Calculated properties

r2SCAN run on Y2FeZnC (P4/mmm) finished: maximum integrated spin magnetization within an atomic sphere = 1.91 μ_B
r2SCAN run on Heusler ScPd2Sn finished: average net Bader charge per Sc atom = 1.63 e, average net Bader charge per Pd atom = -0.90 e, average net Bader charge per Sn atom = 0.17 e
r2SCAN run on Bi3AmRu4O14 (R-3m) finished: V/N = 13 Å³ per atom
r2SCAN+rVV10 run on C2H8Li2N10O3 (P-1) finished: in-plane me* = 7.8 m_e, electron density-of-states effective mass = 6.0 m_e, effective conduction band density of states (300 K) = 3.7e+20 per cm³, splitting between the lowest and second-lowest conduction bands = 0.12 eV, mh* = 17 m_e, in-plane effective mass of holes = 18 m_e
r2SCAN+U run on KAgPuCl5 (C2/c) finished: saturation magnetization = 0.23 T
r2SCAN run on SrEuTiO4 (I4mm) finished: electron effective mass m* = 2.70 m_e
r2SCAN run on Y3IrPtAl2Sn2 (Amm2) finished: ρλ product along the least favorable axis = 35.0 ×10⁻¹⁶ Ω m²
r2SCAN run on Sr3Rh4Si4 (Immm) finished: Fermi-level density of states = 0.33 per eV per atom